First-principles data

Formula, Space group, Functional, Remark, Result
Ca1 Ni2 O6 Te1, R3, r2SCAN+U, -, G 70.6 GPa; modulus of elasticity 184 GPa; Poisson's ratio (μ) 0.30; ρ 5.52 g/cm3; bulk modulus (K) 153 GPa; universal elastic anisotropy (A_U) 0.18
strontium cadmium bismuth fluoride (SrCdBiF), P4/nmm, r2SCAN+rVV10, -, ΔE(VB1–VB2) 0.00 eV
sodium dysprosium tin selenide (Na₃Dy₃SnSe₈), R3̄m, r2SCAN+rVV10 shifted to the HSE06 gap, 4f levels left out, computed optical absorption onset relative to E_g 0.03 eV; optical absorption edge at 10 μm⁻¹ (direct transitions only) 2.69 eV; optical absorption coefficient for vertical transitions at a wavelength of 589 nm 3.7 per μm; η_max of an ideal 0.5 μm thick solar cell (direct transitions only) 22.8 %
HfTaMnFe intermetallic, F4̄3m, DFT-r2SCAN, -, atomic volume 14.6 A^3/atom
Ge3 P3 Rb1, Pmc2₁, r2SCAN+rVV10, -, average Bader charge of Rb 0.79 e; average Bader charge of Ge 0.47 e; average Bader charge of P -0.73 e
CaMnGa₄ intermetallic, Pmma, DFT-r2SCAN, "metallic, and in good metals electrons carry most of the heat", Pugh's ratio B/G 1.50; longitudinal wave speed c_L 4.36 km s⁻¹; transverse elastic wave velocity v_t 2.59 km s⁻¹; mean sound speed 2.87 km s⁻¹; Debye temperature 325 K; minimum lattice contribution to the thermal conductivity 0.77 W/(m·K)
rubidium lithium thallium telluride (RbLiTl₂Te₂), Pmc2₁, r2SCAN+rVV10, -, centroid of the occupied Te 5s PDOS (E_VBM = 0) -9.91 eV; n(Te 5p) per atom summed over filled states 4.8; centroid of the occupied Te 5p PDOS (E_VBM = 0) -1.25 eV
yttrium aluminum selenide (Y₃AlSe₆), Cmc2₁, r2SCAN+rVV10, -, average Bader charge of Y 1.97 e; average Bader charge of Al 2.23 e; average Bader charge of Se -1.36 e